DFT results

DFT-r2SCAN predicts that a (110) slab of Mg2RhZn in Cmcm (terminated by half a plane of Zn over Mg) has a surface energy σ of 1.37 J/m^2.
r2SCAN+rVV10 with HSE06 band edges predicts that Se on Zn's site in Zn4TeSe3 in P-43m (remark: further charges may be stable) has a zero-phonon line for hole capture in charge state -2 of 1.41 eV, a Franck–Condon relaxation energy on hole trapping by the -2 charge state of 0.26 eV, a mean phonon energy Eph for capture of a hole by the -2 charge state of 19 meV, a lower bound on the Huang–Rhys factor S for hole capture in charge state -2 of 13.5, a classical NMP hole-capture barrier (initial charge state -2) of 1.25 eV and a luminescence band maximum for radiative capture of a hole by the defect with charge -2 of 1.15 eV.